the CrAs₂ (110) surface (Cmc2₁) (film 8.8 angstroms in thickness) was studied in r²SCAN (remark: doubtful), where its work function equals 4.22 eV.

N at the Se position in clausthalite (PbSe) (substitution level 1/16) was studied in LDA, where its computed widest gap near the Fermi level equals 0.231 eV and its computed gap between filled and empty levels equals 0.000 eV. In the lab, undoped PbSe (Fm-3m) shows a band gap of 0.27 eV (approximate).

Within r²SCAN, Mn at the Co position (site 3 of 3) in Al₆CuCo₅ (Cmmm) (10% Mn doping) (remark: doubtful) is found to have a net spin moment of the cell of 7.975 μB.

Within r²SCAN, the neutral Pt vacancy (next to 8 Pt and 4 Y) in Pt₆HfY (P4/mmm) (calculated in a cell of 32 atoms) is found to have a mean outward shift of the defect site's first shell of neighbours of -0.022 Å and a largest shift of a host atom of 0.092 Å.

SnGaCu₂La (P4/nmm) was studied in HISS, where its computed band gap equals 0.00 eV.

the Ga₂InN₂As (100) surface (Imm2) (film 5.2 angstroms in thickness) was studied in r²SCAN+SOC, where its density of states within about 0.2 eV of the Fermi level equals 0.081 states/eV per atom.

The (11-20) surface of In4PSb3 (R3m) (9.0 Å film) was studied in HSE06, where its computed band gap equals 1.37 eV.

Within r²SCAN, the Co₂CsP₂ (100) surface (I4/mmm) (film 7.3 angstroms in thickness) is found to have a work function of 3.74 eV.

Cd2Mg3HgZn2S8 (C2) was studied in GGA-PBEsol, where its volume equals 22.5 Å³ per atom.

The neutral Sc vacancy in ScAs (P6₃/mmc) (calculated in a cell of 32 atoms) was studied in r²SCAN, where its density of states within about 0.4 eV of the Fermi level equals 0.268 states/eV per atom.

Within GGA-PBEsol, a neutral As self-interstitial in GaIn₅P₄As₂ (P3m1) (calculated in a cell of 36 atoms) (remark: doubtful) is found to have a net spin moment of the cell of 0.333 μB and a largest spin moment on one atom of 0.046 μB.

the bct Sn (101) surface (I4/mmm) (film 10.3 angstroms in thickness) was studied in PET-MAD-S 1.6 (machine-learned potential), where its surface energy equals 0.34 J/m². Measurements on Sn (I41/amd) find a mean surface energy of 0.685 J/m² (solid-vapour, at the melting point).

Within r²SCAN, the (010) surface of RuB (Immm) (4.9 Å film) is found to have a mean distance to the nearest neighbour of 1.912 Å, a distance between the film's outermost nuclei of 3.974 Å and a shortest distance between two atoms of 1.746 Å.

Within PET-OMAD-S (machine-learned potential), Na3LiB4C4 (P-6m2) is found to have a shear modulus (Hill average) of 66.88 GPa, a Young's modulus (Hill average) of 169.1 GPa, an elastic constant C11 of 386.4 GPa, an elastic constant C12 of 151.4 GPa, an elastic constant C13 of -12.88 GPa and an elastic constant C33 of 187.9 GPa.

Within r²SCAN, the (100) surface of Co2Pd2Ni5 (C2/m) (15.4 Å film) is found to have a surface energy of 2.59 J/m².

The neutral Zr vacancy (13-fold site) in Zr₃Hf₅N₂ (C2/c) (vs. pure elements, 40 atoms/cell) was studied in r²SCAN, where its formation energy equals 2.85 eV.

Within optB88-vdW, Hf at the In position in GaInS₃ (P6₁) (substitution level 1/6) (remark: doubtful: it includes the strain energy of another functional's geometry) is found to have a substitution energy of -1.63 eV.

Zn at the Mg position (4-fold site) in Mg₉Si₅ (P6₃/m) (substitution level 1/18) was studied in BEEF-vdW, where its density of states within about 0.4 eV of the Fermi level equals 0.113 states/eV per atom.

Within r²SCAN, the neutral Al vacancy in GaAlNb₆ (Pm-3) (calculated in a cell of 32 atoms) is found to have a density of states within about 0.4 eV of the Fermi level of 1.198 states/eV per atom.

F at the C position (next to 2 Ta and 4 Ti) in Ti₄TaC₅ (I4/m) (substitution level 1/15) was studied in PBEsol+DMFT, where its largest lasting moment of a d shell in the paramagnet equals 0.053 μB and its largest instantaneous moment of a d shell equals 1.511 μB.

ZrTeSe₄ (P2/m) was studied in rev-vdW-DF2 (remark: without LO-TO splitting), where its highest zone-center phonon frequency equals 232 cm⁻¹.

As at the Si position (4-fold site) in ZnCu₄Sr₂Si₃ (C222) (substitution level 1/9) was studied in r²SCAN+SOC (remark: doubtful: it includes the strain energy of another functional's geometry), where its substitution energy equals -0.64 eV.

Within MS1, a (100) film of La2Rh2Bi (about 8 Å thick (on the ordered crystal's own axes), with Nd for the outermost La) is found to have a computed band gap of 0.00 eV.

Within HSE06, neutral antisite Ti on the Ag sublattice (site 2 of 2) in TiAg₂K₂Se₄ (C222) (calculated in a cell of 36 atoms) (remark: doubtful) is found to have a computed widest gap near the Fermi level of 1.749 eV.